Simulation summary

According to DFT (PBEsol), antipolar o-HfO₂ (Pbca) with 12.5% Y cation substitution compensated by 3.12% vacancies on the O sublattice (Hf₂₈Y₄O₆₂ SQS supercell, one configuration, matched to the polar phase's (001) plane at +2% biaxial strain, own lowest-energy orientation) (remark: not checked against measurements) has a pseudocubic lattice parameter, shortest axis of 4.978 Å, a second-longest pseudocubic lattice parameter of 5.156 Å and a longest pseudocubic lattice parameter of 5.344 Å.
At the DFT (r2SCAN) level, (La, V)-codoped t-Hf₀.₅Zr₀.₅O₂ (P42/nmc) with dopants on 9.38% and 9.38% of cation sites, respectively (unstressed, disorder represented by a single Hf₁₃Zr₁₃La₃V₃O₆₄ quasirandom cell) (remark: not checked against measurements; the tetragonal cell is distorted, and is tetragonal only on average) shows a pseudocubic lattice parameter, shortest axis of 5.134 Å, a second-longest pseudocubic lattice parameter of 5.163 Å and a longest pseudocubic lattice parameter of 5.242 Å.
According to r2SCAN+rVV10, (La, V)-codoped t-ZrO₂ (P42/nmc) with dopants on 9.38% and 9.38% of cation sites, respectively (unstressed, disorder represented by a single Zr₂₆La₃V₃O₆₄ quasirandom cell) (remark: not checked against measurements; the tetragonal cell is distorted, and is tetragonal only on average) has a pseudocubic lattice parameter, shortest axis of 5.135 Å, a second-longest pseudocubic lattice parameter of 5.163 Å and a longest pseudocubic lattice parameter of 5.230 Å.
At the DFT (LDA) level, polar orthorhombic (Pca21) ZrO2 with La on 6.25% of the cation sites and compensating vacancies on 1.56% of the O sites (clamped to the polar phase's (001) plane at +2% biaxial strain, in its own lowest orientation, one quasi-random Zr30La2O63 cell) (remark: not checked against measurements) shows a pseudocubic lattice parameter, shortest axis of 4.977 Å, a second-longest pseudocubic lattice parameter of 5.142 Å and a longest pseudocubic lattice parameter of 5.344 Å.
At the DFT (LDA) level, HfO₂:Y,Mo (6.25 and 3.12 cat%, respectively) in the monoclinic P21/c phase (unstressed, disorder represented by a single Hf₂₉Y₂MoO₆₄ quasirandom cell) (remark: not checked against measurements) shows a pseudocubic lattice parameter, shortest axis of 5.061 Å, a second-longest pseudocubic lattice parameter of 5.154 Å and a longest pseudocubic lattice parameter of 5.222 Å.
At the DFT (r2SCAN) level, HfO₂ + 6.25 at.% Al + 6.25 at.% Nb (cation basis), orthorhombic Pbca, antipolar (Hf₂₈Al₂Nb₂O₆₄ SQS supercell, one configuration, matched to the polar phase's (001) plane at 0% biaxial strain, own lowest-energy orientation) (remark: not checked against measurements) shows a pseudocubic lattice parameter, shortest axis of 4.991 Å, a second-longest pseudocubic lattice parameter of 5.017 Å and a longest pseudocubic lattice parameter of 5.257 Å.